First-principles data

Compound	Space group	System	Method	Surface energy per unit area [J m⁻²]
Np	P4/nmm	(100) surface, 6.8 Å film	r2SCAN	1.9